Computed values

Within hybrid DFT (HSE06), a neutral Mo-on-Se antisite (site 4 of 4) in WMoSe4 [R3m] (24-atom cell, from the pure elements) (remark: doubtful: it includes the strain energy of another functional's geometry) is found to have a formation energy of 4.86 eV.

A neutral native Te interstitial (Teᵢ) in tetragonal ordered Sr₀.₈Ca₀.₂Te [I4/mmm, No. 139] (relative to the pure elements, supercell of 30 atoms) was studied in MACE-MPA-0+D3(BJ) (machine-learned potential), where its formation energy equals 1.85 eV.

Within DFT (r2SCAN), a neutral vacant N site (VN) (next to 3 Ge and 1 Si) in rhombohedral HfGe₃Si₂N₈ [R3m, No. 160] (relative to the pure elements, supercell of 28 atoms) is found to have a formation energy of 3.95 eV.

Within SevenNet-l3i5 (machine-learned potential), a neutral Ti antisite on the Al site (TiAl) in hexagonal Ti₂PtAl₃ [P6₃/mmc, No. 194] (relative to the pure elements, supercell of 36 atoms) is found to have a formation energy of 0.59 eV.